Computed values

QSGW run on Pd3Sc2S6 (space group Im-3m, no. 229) finished: Eg^dir (QSGW) = 3.01 eV
QSGW run on wurtsalt ZnZrN2 (space group P3m1) finished: Eg^dir (QSGW) = 4.41 eV